First-principles data

formula	symmetry	case	theory	remark	result
gallium hydride (GaH3)	Immm	on the lattice of AlH3	r2SCAN+D3(BJ)	-	calculated band gap 0.00 eV
Ba3GeS4O	R3m	-	r2SCAN meta-GGA	doubtful	hole eff. mass (directional harmonic avg.) 1.591 m0
Rh-Pt-Sn compound RhPt2Sn	P4/mmm	+2.4% uniaxial strain along [110]	HSE06 hybrid DFT	-	average DOS within approximately ±0.2 eV of the Fermi level 0.492 states/eV per atom; average Fermi velocity 3.476 10⁵ m/s; strain energy per atom 6.467 meV atom⁻¹; applied uniaxial stress (σ > 0 for tension) 5.362 GPa
strontium platinum silicide (SrPt3Si2)	P6/mmm	-	DFT (PBEsol)	-	C44 64.99 GPa; direction-averaged Drude plasma frequency 5.769 eV; in-plane Drude plasma frequency 4.184 eV; c-axis Drude plasma frequency 8.053 eV; bulk resistivity × MFP, directional mean 11.11 10⁻¹⁶ Ω m²; basal-plane ρλ 16.55 10⁻¹⁶ Ω m²
Co2AgAl	P3m1	+2% uniaxial strain along [1-100]	r2SCAN meta-GGA	without LO-TO splitting	ω_max(Γ) 327 cm-1
Mg-Sc-Cu compound Mg2Sc2Cu	I4/mmm	-	DFT (PBEsol)	doubtful: it relaxed to a cell whose proportions differ from the given one's by over 8%	cell volume per atom 20.3 A^3/atom
Rh-Cu compound Rh5Cu	P4/mmm	-	r2SCAN meta-GGA	-	average DOS within approximately ±0.2 eV of the Fermi level 1.313 states/eV per atom; direction-averaged Drude plasma frequency 7.018 eV; in-plane Drude plasma frequency 7.332 eV; c-axis Drude plasma frequency 6.342 eV; bulk resistivity × MFP, directional mean 4.863 10⁻¹⁶ Ω m²; basal-plane ρλ 4.428 10⁻¹⁶ Ω m²
magnesium telluride (MgTe)	P4_2/mnm	at 1.5 GPa	r2SCAN meta-GGA	without LO-TO splitting	ω_max(Γ) 286 cm-1
barium cadmium fluoride (BaCdF4)	Cmcm	-	PET-MAD-S 1.6 (machine-learned potential)	-	lowest zone-center optical phonon frequency (negative if imaginary) -118.7 cm-1
Y-Co-Ga compound Y3Co2Ga	P4/mmm	-	HSE03	-	calculated band gap 0.00 eV
sodium aluminum silicide (NaAlSi)	P4/nmm	-	DFT (PBEsol)	-	average DOS within approximately ±0.2 eV of the Fermi level 0.159 states/eV per atom
Ti-Al compound Ti4Al3	P6/mmm	-	HISS	-	average DOS within approximately ±0.2 eV of the Fermi level 0.356 states/eV per atom; modulus of rigidity (Hill average) 112.3 GPa; polycrystalline Young's modulus (Hill) 261.3 GPa; C11 295.2 GPa; C12 42.89 GPa; C13 64.93 GPa
niobium tungsten iridium oxide (NbWIrO9)	P3m1	-	DFT (PBEsol)	-	formation energy -1.68 eV/atom
lutetium vanadium sulfide (LuVS4)	C2/c	on the lattice of LuNbS4	SevenNet-0 (machine-learned potential)	without LO-TO splitting	ω_max(Γ) 402 cm-1
hafnium platinum silicide (HfPtSi)	F-43m	at 10 GPa	DFT (PBEsol)	without LO-TO splitting	ω_max(Γ) 291 cm-1
Hg2Br3I	Cm	-	r2SCAN+rVV10	-	cell volume per atom 33.8 A^3/atom